Simulation summary

| Crystal | Symmetry | Functional | Result | experimental value |
|---|---|---|---|---|
| ScIn3S6 | R3 | r2SCAN meta-GGA | density 4.38 g/cm³; energy above competing phases 38 meV/atom; cohesive energy 3.98 eV/atom | - |
| SrPtIn | Pnma | r2SCAN meta-GGA | density 8.98 g/cm³; energy above competing phases -16 meV/atom; cohesive energy 4.17 eV/atom; states at Fermi level 0.48 per eV per atom | - |
| SOF2 | P21/c | r2SCAN+rVV10 | density 2.40 g/cm³; energy above competing phases -36 meV/atom; cohesive energy 3.58 eV/atom | - |
| Co | Fm-3m | r2SCAN meta-GGA | density 9.03 g/cm³; energy above competing phases 6 meV/atom; cohesive energy 4.73 eV/atom; states at Fermi level 0.62 per eV per atom | density 8.7 g/cm³ (α, fcc, high-temperature phase), cohesive energy 98.7 kcal/mol (heat of sublimation at melting point) |
| Ni2Zn11 | I-43m | DFT (PBEsol) | density 8.21 g/cm³; energy above competing phases -14 meV/atom; states at Fermi level 0.14 per eV per atom | - |
| scheelite CaWO4 | - | r2SCAN+rVV10 | density 6.24 g/cm³; energy above competing phases -135 meV/atom; cohesive energy 6.58 eV/atom | density 6.06 g/cm³ (scheelite, 298 K) |
| LaBi3Fe4O12 | Pm | r2SCAN+U | density 8.11 g/cm³; energy above competing phases 21 meV/atom | - |
| ordered Hf0.75Zr2.25O | R32 | r2SCAN+rVV10 | density 8.37 g/cm³; energy above competing phases 4 meV/atom; cohesive energy 6.87 eV/atom; states at Fermi level 0.34 per eV per atom | - |